Simulation summary

the Sc-Cu-Ga compound Sc4Cu3Ga (R-3m, No. 166) was studied in r²SCAN, where its gallium 4p occupation number per atom equals 2.9 and its occupied Ga 4p band centre relative to E_F equals -2.28 eV. palladium silicide (Pd4Si) (Fdd2, No. 43) was studied in r²SCAN, where its average volume of palladium atoms by Bader partitioning equals 16.9 Å³ and its average volume of silicon atoms by Bader partitioning equals 8.6 Å³. MgSnP2 (I-42d) was studied in r²SCAN, where its elastic stiffness C11 equals 88.7 GPa, its elastic stiffness C12 equals 48.5 GPa, its elastic stiffness C13 equals 51.2 GPa, its elastic stiffness C33 equals 85.3 GPa, its elastic stiffness C44 equals 41.4 GPa and its elastic stiffness C66 equals 37.7 GPa. the Y-Mg-Ru compound Y3Mg2Ru (Cmmm, No. 65) was studied in r²SCAN, where its enthalpy of formation equals -0.22 eV per atom. Within r²SCAN+rVV10, Cs5Tl2Br12 (P-1) is found to have an average Bader charge of Cs of 0.85 e, an average Bader charge of Tl of 1.06 e and an average Bader charge of Br of -0.53 e. yttrium aluminum fluoride (Y2AlF9) (P-3m1, No. 164) was studied in r²SCAN, where its zz component of the Y electric-field-gradient tensor in its principal axis system equals -1.36 ×10²¹ V/m², its yttrium electric field gradient (EFG) asymmetry parameter equals 0.00, its zz component of the Al electric-field-gradient tensor in its principal axis system equals 0.13 ×10²¹ V/m², its aluminum electric field gradient (EFG) asymmetry parameter equals 0.00, its size of the Al NMR quadrupolar coupling C_Q equals 0.461 MHz and its position of the highest-frequency peak in the aluminum NQR spectrum equals 0.138 MHz. Within r²SCAN, the Mg-Ni-Al compound MgNi6Al5 (Immm, No. 71) is found to have an absorption cross section per unit volume of a small sphere in water from 400 to 700 nm of 21 μm²/μm³ and an absorption cross section per unit volume of a small sphere in water from 700 to 1350 nm of 8.9 μm²/μm³. Within r²SCAN, the Co-Ni-In compound Co4NiIn5 (P4/mmm, No. 123) is found to have a total magnetic moment per atom of 0.00 μ_B/atom.